Ru [P6_3/mmc], freestanding 2.35 nm thick membrane with (10-10) surface orientation, made, 20 atomic layers, both surfaces Ru-terminated and cleaved 0.78 Å above the next layer, T = 300 K, transport along [0001]; RPBE on rescaled r2SCAN geometries (remark: not checked against measurements; functionals differ widely on its moments); width-normalised ballistic conductance for a chemical potential shift of -0.2 eV: 36.4 G₀/nm; width-normalised ballistic conductance for a chemical potential shift of -0.1 eV: 34.6 G₀/nm; width-normalised ballistic conductance for a chemical potential shift of +0.1 eV: 32.3 G₀/nm; width-normalised ballistic conductance for a chemical potential shift of +0.2 eV: 34.6 G₀/nm
hydroxylated monoclinic ZrO2(-111) surface (4.5 bridging OH/nm²), Cl atom (in Cl2HSi; bonded to Si, and to Zr of the surface) of reacted SiHCl3 (split into Cl2HSi (on O and Zr) and Cl (on Zr)), surface concentration Γ = 0.75 nm⁻²; HSE06 ΔSCF on r2SCAN+rVV10 geometries (remark: not checked against measurements; other products may be lower); chemical shift ΔEb of the chlorine 2p3/2 binding energy relative to chlorine bonded to silicon in SiHCl3 vapour: -2.78 eV
the reaction MoCp2* + H* → Mo(Cp)* + CpH* on Mo(111); r2SCAN+rVV10//rev-vdW-DF2 (remark: the same calculation in rev-vdW-DF2 missed its lab check; the saddle is only one stage's, and another may be higher; DFT didn't follow the whole path); Ea relative to separately adsorbed reactants: 1.50 eV
amorphous InGaZnO4 of low density (5.24 g/cm³), Ga atom (bonded to 5 O; 3.91 Å from the defect) at interstitial H (charge +1; as a hydroxyl; nearest metals Ga at 2.5 Å, Zn at 2.5 Å, Zn at 2.9 Å, In at 3.1 Å and In at 3.4 Å); r²SCAN (remark: not checked against measurements; a learned potential made the glass; without the cell's charged background, about 0.2 eV higher per unit of positive charge; with the core hole its sign may differ); initial-state gallium 1s core-electron binding energy minus its mean value in the film without defects: -0.10 eV; change in the atom's initial-state Ga 1s binding energy on introducing the defect: -0.10 eV